Simulation summary

trigonal ordered Hf0.5Ti0.5O2 [P-3m1]; PBE+D3(BJ); density 6.224 g/cm³; mean distance to the nearest neighbour 2.046 Å; lattice constant a 3.122 Å; lattice constant c 9.176 Å; mean distance from the O site to its 3 nearest neighbours 2.046 Å; vs measured: Hf0.5Ti0.5O2 (Pbcn): density = 7.21 g/cm³
La2AlTaO7 [Cmmm]; PBEsol; mean electron effective mass 0.28 m_e
monoclinic Sc5InN6 [P2/m]; RPBE; mean electron effective mass 0.30 m_e
cubic calcium titanate [Pm-3m], at 3 GPa; PBEsol; lowest optical phonon at the zone centre (negative if imaginary) -126.8 cm⁻¹
tetragonal Cs2RbI3 [I4/mmm], ε = +3% along [001], all other strain components zero; r2SCAN+D3(BJ); theoretical band gap 4.5 eV
rhombohedral FeInO3 [R32]; MACE-MPA-0 (machine-learned potential) (remark: not the ground state); elastic constant C44 63.83 GPa
cubic LiGa2 [Fm-3m]; PBE; bulk modulus 35 GPa
Ge4STe3 [Pm], +2% uniaxial strain along [001]; rev-vdW-DF2; lattice constant a 4.305 Å; lattice constant b 4.117 Å; lattice constant c 12.15 Å; density 5.460 g/cm³; mean distance to the nearest neighbour 2.712 Å; shortest distance from S to its first shell of neighbours 2.482 Å
cubic HfPtSi [F-43m]; optB88-vdW; elastic constant C44 77.60 GPa; Poisson's ratio (Hill average) 0.328; longitudinal speed of sound in a polycrystal 4.576 km/s; transverse speed of sound in a polycrystal 2.314 km/s; elastic Debye temperature 289.7 K
trigonal CdSc2SnO6 [P-3m1]; MACE-MPA-0+D3(BJ) (machine-learned potential); volume 13 Å³/atom
GeSi2N4 [P21/m], +0.8% biaxial strain in the (001) plane; PET-MAD-S 1.6 (machine-learned potential); energy relative to the unstrained cell 1.882 meV/atom; mean in-plane stress, positive in tension 3.298 GPa
monoclinic Zn2CdGa2GeO8 [Cm], ε = -1.5% along [010], all other strain components zero; PBE; energy relative to the unstrained cell 2.081 meV/atom; uniaxial stress, positive in tension -3.469 GPa
monoclinic B3AlAs2Bi2 [Cm]; LDA; density of states within about 0.2 eV of the Fermi level 0.192 states/eV per atom
CuZnO2 [Pmma]; rVV10; density of states within about 0.2 eV of the Fermi level 0.365 states/eV per atom
Ta2WCN2 [P3m1]; PBEsol (remark: doubtful); resistivity times mean free path, ρλ (along c) 115.9 10⁻¹⁶ Ω m²
hexagonal La2MoN2O2 [P-6m2]; PBEsol; density of states within about 0.2 eV of the Fermi level 0.290 states/eV per atom